Computed values

formula & space group & method & result \\
\hline
Na$_2$Al$_2$TeS$_3$ & C2 & r2SCAN+rVV10 & effective mass of electrons normal to the (100) plane 0.26 mₑ; electron mass parallel to the b-axis 0.35 mₑ; m$_e$* along c 0.47 mₑ \\
Rb2NaAlAs2 & Ibam & r2SCAN+rVV10 & m$_e$* along c 0.18 mₑ; m$_e$* along a 0.18 mₑ; electron mass parallel to the b-axis 0.19 mₑ \\
Ba$_2$CaS$_3$ & P-3m1 & r2SCAN+rVV10 & in-plane (ab) electron effective mass 0.44 mₑ; m$_e$* along c 0.45 mₑ \\
Sb$_6$O$_5$F$_8$ & P1 & r2SCAN+rVV10 & effective electron mass at 2° to the a direction 0.95 mₑ; effective mass m$_n$* for electrons 8° away from the c axis 4.7 mₑ; m$_e$* at 6° from the (010) plane normal 16 mₑ \\
RbNaInBr3 & P21/m & r2SCAN+rVV10 & electron mass parallel to the b-axis 0.62 mₑ; effective mass of electrons at an angle of 4° to the normal of the (100) plane 1.1 mₑ; effective mass m$_n$* for electrons 4° away from the c axis 2.5 mₑ \\
Sr$_3$USc$_2$P$_6$ & C2/m & r²SCAN & electron mass parallel to the b-axis 6.1 mₑ; effective mass of electrons at an angle of 15° to [10−1] 8.5 mₑ; effective mass of electrons at an angle of 12° to [101] 9.2 mₑ \\
Cs$_3$RbNa$_2$As$_2$ & P3m1 & r2SCAN+rVV10 & in-plane (ab) electron effective mass 0.17 mₑ; m$_e$* along c 0.25 mₑ \\
RbGdTe$_2$O$_8$ & C2/c & r²SCAN & electron effective mass along a direction 2° from the reciprocal axis c* 0.43 mₑ; effective electron mass at 2° to the a direction 0.59 mₑ; electron mass parallel to the b-axis 0.63 mₑ \\